First-principles data

metathesis reaction ZrHF$_3$ + AlH$_3$ → ZrH$_2$F$_2$ + AlH$_2$F in the gas phase | ωB97X-D3(BJ) | Zr-H distance (new bond in the first product) 1.85 Å | Zr-H Mayer bond order (new bond in the first product) 0.96 | Hirshfeld charge on the Zr in the first product 0.87 e | Al-F distance (new bond in the second product) 1.66 Å | Al-F Mayer bond order (new bond in the second product) 1.08 | Hirshfeld charge on the Al in the second product 0.61 e